According to DFT (r2SCAN), LaY2Sn (P4/mmm) has a resistivity times mean free path, ρλ (along c) of 20.81 10⁻¹⁶ Ω m².